DFT results

## monoclinic NaLu₂NbO₆ [P2₁/c, No. 14]
GGA-PBEsol results
mean distance from the Na site to its 6 nearest neighbours: 2.343 Å

## monoclinic Na₂PbHfSe₄ [P2/m, No. 10]
GGA-PBEsol results
mean distance from the Na site to its 6 nearest neighbours: 3.030 Å

## monoclinic Na₂Pt₄SeS₅ [Cm, No. 8]
HSE06 results
mean distance from the Na site to its 6 nearest neighbours: 3.113 Å